Simulation summary

Crystal  Space group  Case  Functional  Computed band gap [eV]
Sr2Au2Bi  P4/mbm  -  vdW-DF2  0.0
Al2B3N3P2  R3m, #160  -  MS0  0.0
thortveitite-type O7V2Zn2  -  -4.5% biaxial strain in the (001) plane, other dimensions held  HSE  3.7
In2AlPAs2  Pm  on the lattice of In2GaPAs2  GGA-PBEsol  0.4